Na2AgSnCl8 in P-1 by r2SCAN+rVV10 => formation enthalpy -1.34 eV per atom
Mg-Zr-Ta compound MgZrTa in Cmme by DFT (r2SCAN) => average volume per atom 20.9 Å³/atom
molybdenum(III) metaphosphate (MoP3O9) in Cc by r2SCAN+U => shear modulus 36.2 GPa, elastic modulus 87.5 GPa, Poisson's ratio σ 0.21, D_calc 3.24 g/cm3, incompressibility K 49.5 GPa, universal elastic anisotropy (AU) 0.70
Sc3BSb in Pm-3m by DFT (r2SCAN) => formation enthalpy -0.75 eV per atom
Hf-Zr-Ni compound Hf3Zr2Ni2 in C2/m by DFT (r2SCAN) => imaginary part of the interband dielectric function at 3 eV 13, imaginary part of the interband dielectric function at 5 eV 8.9
Sr-Cu-Zn compound SrCu2Zn9 in I41/amd by DFT (r2SCAN) => Sr 4d projected DOS at the Fermi level (states/eV per Sr atom) 0.89, Cu 3d projected DOS at the Fermi level (states/eV per Cu atom) 0.072, Zn 3d projected DOS at the Fermi level (states/eV per Zn atom) 0.007
Nb3S4 (niobium sulfide) in P-3m1 by r2SCAN+rVV10 => Nb 4d projected DOS at the Fermi level (states/eV per Nb atom) 0.57, S 3p projected DOS at the Fermi level (states/eV per S atom) 0.066
K2GeS6O21 in P-3 by DFT (r2SCAN) => S–O nearest-neighbor distance 1.42 Å, Ge–O nearest-neighbor distance 1.88 Å, K–O nearest-neighbor distance 2.73 Å
Sr2MnBr6 (strontium manganese bromide) in P21/c by r2SCAN+U+rVV10 => average volume per atom 29.5 Å³/atom
La-Al compound La2Al17 in R-3m by DFT (r2SCAN) => formation enthalpy -0.18 eV per atom
Gd3InN in Pm-3m by DFT (r2SCAN) => absorption cross section per particle volume (C_abs/V) for a small sphere immersed in water, 400 to 700 nm 16 μm²/μm³, absorption cross section per particle volume (C_abs/V) for a small sphere immersed in water, 700 to 1350 nm 4.3 μm²/μm³
ZrTaP in Pnma by DFT (r2SCAN) => Zr-site Vzz 1.31 ×10²¹ V/m², ηQ(Zr) 0.96, absolute value of eQV_zz/h at the zirconium nucleus 5.56 MHz, highest Zr NQR frequency 1.48 MHz, Ta-site Vzz -12.3 ×10²¹ V/m², ηQ(Ta) 0.15
ScGa2Al6 in C2/m by DFT (r2SCAN) => Al 3p PDOS per atom integrated over occupied states 2.0, aluminum 3p band centre (filled states only, Fermi level at zero) -4.27 eV
RuOCl2 in Immm by r2SCAN+rVV10 => mh* (DOS) 6.9 mₑ, hole effective density of states (Nv) at 300 K 4.6e+20 cm^-3, VB1–VB2 splitting in the spin channel of the VBM 0.00 eV
Hf6IrN (hafnium iridium nitride) in P-1 by DFT (r2SCAN) => free-carrier plasma frequency 2.50 eV, RMS Fermi velocity 3.10 ×10⁵ m/s, ρλ 26.3 ×10⁻¹⁶ Ω m², minimum unscreened plasma frequency 1.97 eV, largest principal value of ωp 2.95 eV, resistivity–mean free path product along the best axis 20.5 ×10⁻¹⁶ Ω m²
Y3BiO3 (yttrium bismuth oxide) in C2/m by GW (G₀W₀@r2SCAN) => calculated Eg (direct) 1.50 eV, Z factor at the valence band edge 0.78, Z(CBM) 0.77, bandgap calculated with spin–orbit coupling (SOC) 1.02 eV, calculated minimum direct band gap with spin-orbit coupling 1.52 eV
Ba2Pd2GaAl in Ibam by r2SCAN+rVV10 => Ba-site Vzz 2.56 ×10²¹ V/m², ηQ(Ba) 0.00, absolute value of eQV_zz/h at the barium nucleus 14.6 MHz, highest Ba NQR frequency 7.30 MHz, Pd-site Vzz 1.16 ×10²¹ V/m², ηQ(Pd) 0.03
SrSnGe (strontium tin germanide) in P3m1 by DFT (r2SCAN) => Sn 5s PDOS per atom integrated over occupied states 1.5, tin 5s band centre (filled states only, Fermi level at zero) -7.96 eV, Sn 5p PDOS per atom integrated over occupied states 2.9, tin 5p band centre (filled states only, Fermi level at zero) -3.25 eV, Ge 4s PDOS per atom integrated over occupied states 1.5, germanium 4s band centre (filled states only, Fermi level at zero) -9.07 eV
Sr8CoMn2N8 (strontium cobalt manganese nitride) in C2/m by DFT (r2SCAN) => Co-site Vzz -2.88 ×10²¹ V/m², ηQ(Co) 0.12, absolute value of eQV_zz/h at the cobalt nucleus 29.2 MHz, highest Co NQR frequency 6.25 MHz, Mn-site Vzz -2.12 ×10²¹ V/m², ηQ(Mn) 0.07
LaAg3Au in I4mm by DFT (r2SCAN) => La-site Vzz 3.77 ×10²¹ V/m², ηQ(La) 0.00, absolute value of eQV_zz/h at the lanthanum nucleus 18.8 MHz, highest La NQR frequency 4.03 MHz
RbKCrO3 (rubidium potassium chromium oxide) in P-1 by r2SCAN+U => average volume per atom 16.2 Å³/atom
Tl3Sr2USe6 (thallium strontium uranium selenide) in C2/m by r2SCAN+rVV10 => C46 9.8 GPa
Fe2Ni in P-3m1 by DFT (r2SCAN) => real part of the dielectric constant at a wavelength of 633 nm -7.3, Im(ε) at 633 nm 21
C30H24O4P2 in P-1 by r2SCAN+rVV10 => hole effective mass along [001] 10 mₑ